{"formula": "4H-carborundum", "case": "Mg–N defect pair (Mg_Si–N_C), 4H polytype, charge +1, spin 1, on the hexagonal site of C and the quasi-cubic site of Si, about Cs symmetry, nucleus: Si with 4 C at 1.85 to 1.88 Å, 1.85 Å from the atom with the most spin, mean of 2 alike, the higher in isotropic coupling's size of 2 such", "xc": "HSE06 hybrid DFT", "remark": "the isotropic part lacks core polarization", "²⁹Si principal hyperfine coupling constant (smallest in magnitude) [MHz]": 13.4, "²⁹Si A-tensor principal component of second-largest magnitude [MHz]": 13.5, "²⁹Si A-tensor eigenvalue of greatest magnitude [MHz]": 14.1}